| Compound | Symmetry | Case | Functional | Work function φ [eV] |
|---|---|---|---|---|
| GaOsNbMg(110) surface | F-43m | slab thickness = 11.0 Å | MS1 | 4.17 |
| Sc2Si3(100) surface | Fdd2 | slab thickness = 9.0 Å | HSE | 3.55 |
| SnCu2Pd2(001) surface | C2/m | slab thickness = 13.6 Å | HSE | 4.29 |
| Ti4N3(100) surface | I4/mmm | slab thickness = 10.4 Å | N12 | 2.84 |